Computed values

hydroxylated m-ZrO2(-111) at a bridging OH coverage of 4.5 nm⁻², surface Zr atom (bonded to 7 O, and to N of the adsorbate; 1.2 Å below the adsorbate-free surface's top heavy atom) beside the adsorbed product of the step O-H* + SiH2(NEt2)2 → O-SiH2(NEt2)* + HNEt2, coverage 0.75 per nm² | HSE06 ΔSCF on r2SCAN+rVV10 geometries (remark: its lab check passed, but had no case like this; the product may have lower forms; less sure for a transition metal in a compound) | Zr 3d5/2 CLS relative to the substrate component 0.44 eV